Computed values

- Ta₂V₃B₂ [#12]: DFT (r2SCAN) volume 12.2 Å³/atom
- Hf₂Pd₃CuAl₂ [#156]: DFT (r2SCAN) unscreened plasma energy of free electrons 3.84 eV, least unscreened plasma energy over polarisations 2.02 eV, lowest plasmon 14.15 eV, sunlight absorbed by an opaque piece 49 %, daylight through a 10 nm film 34 %, width of hyperbolic range 0.00 eV
- Ni [#139]: DFT (r2SCAN) states at the Fermi level per eV per atom of its element (Ni 3d) 0.93
- Fr₃HI₂ [#164]: r²SCAN+rVV10 electrons per atom (filled shells, H 1s) 1.6, band centre from the valence band top (filled shells, H 1s) -0.09 eV, electrons per atom (filled shells, I 5p) 5.7, band centre from the valence band top (filled shells, I 5p) -1.59 eV
- Pt6Zn5Al [Immm]: DFT (r2SCAN) absorption of a small sphere in water (400 to 700 nm) 20 μm²/μm³, absorption of a small sphere in water (700 to 1350 nm) 5.8 μm²/μm³
- BaSrPdAg [#216]: DFT (r2SCAN) states at the Fermi level per eV per atom of its element (Ba 5d) 1.00, states at the Fermi level per eV per atom of its element (Sr 4d) 0.51, states at the Fermi level per eV per atom of its element (Pd 4d) 0.10, states at the Fermi level per eV per atom of its element (Ag 4d) 0.023
- Sc₉In₃O₂ [#164]: DFT (r2SCAN) log moment slope with log volume 1.28, hydrostatic bulk modulus 88.2 GPa
- KCuOsCl₆ [#5]: r²SCAN+rVV10 electron density of states mass 9.0 m_e, effective density of conduction states at 300 K 6.8e+20 per cm³, distance to the next conduction band of its spin 0.12 eV, distance to the conduction bottom of the other spin 2.01 eV, hole mass 4.5 m_e, hole density of states mass 5.5 m_e
- C6H2F4 [C2/c]: r²SCAN+rVV10 mean Bader charge (C) 0.41 e, mean Bader charge (H) 0.12 e, mean Bader charge (F) -0.67 e
- RbBa₂ReN₄ [#31]: r²SCAN with spin–orbit coupling valence spin splitting 12 meV, conduction spin splitting 8 meV, conduction spin splitting coefficient α 0.05 eV Å
- Na(H₂SO₄)₃(HSO₄) [#1]: hybrid DFT (HSE06) calculated least direct gap 7.99 eV, calculated band gap with spin-orbit coupling 7.96 eV
- NaTl₂Cr₃F₁₂ [#12]: r²SCAN+U mean Bader charge (Na) 0.92 e, mean Bader charge (Tl) 0.90 e, mean Bader charge (Cr) 2.07 e, mean Bader charge (F) -0.75 e